First-principles data

[PBEsol] Ta₃WC₄ (R3̄m, #166), -1% axial strain in the [0001] direction: ⟨ε_⊥⟩ = 0.293 %
[PBE] tetragonal perovskite BaTiO₃, -1.5% axial strain in the [001] direction: ⟨ε_⊥⟩ = 0.323 %
[PBE] Mn₃Ir₂Al₃ (P6̄m2, #187), -2% axial strain in the [0001] direction: ⟨ε_⊥⟩ = 0.243 %
[r2SCAN] TiNb2CN2 (P3m1), +2.4% uniaxial strain along [11-20]: ⟨ε_⊥⟩ = -0.721 %
[PBE] TiMoN₂ (P6̄m2, #187), +1.5% axial strain in the [0001] direction: ⟨ε_⊥⟩ = -0.392 %
[PBEsol] 2H-AlN, +0.5% axial strain in the [0001] direction: ⟨ε_⊥⟩ = -0.101 %
[PBEsol] Mg2Al5 (I4/mmm), +1.2% uniaxial strain along [110]: ⟨ε_⊥⟩ = -0.337 %
[PBE] TiMoCN (P3m1, #156), -0.5% axial strain in the [11̄00] direction: ⟨ε_⊥⟩ = 0.099 %
[PBE] beta-Ge₃N₄ (P6₃/m, #176), +2.4% axial strain in the [0001] direction: ⟨ε_⊥⟩ = -0.467 %
[PBE] hexagonal WN (P6̄m2, #187), +0.75% axial strain in the [112̄0] direction: ⟨ε_⊥⟩ = -0.187 %
[PBEsol] t-ZrO₂, -2.4% axial strain in the [001] direction: ⟨ε_⊥⟩ = 0.283 %
[PBEsol] SnSb2Te4 (I-4m2), -3% uniaxial strain along [001]: ⟨ε_⊥⟩ = 0.152 %
[PBEsol] Hf₂Zr₂C₃N (R3m, #160), +1% axial strain in the [0001] direction: ⟨ε_⊥⟩ = -0.207 %
[PBEsol] β-tin Si (I4₁/amd, #141), +3% axial strain in the [110] direction: ⟨ε_⊥⟩ = -0.940 %
[PBEsol] In5GaP6 (P-4m2), +1% uniaxial strain along [001]: ⟨ε_⊥⟩ = -0.341 %
[PBE] rutile MgF₂ (P4₂/mnm, #136), +0.8% axial strain in the [110] direction: ⟨ε_⊥⟩ = -0.119 %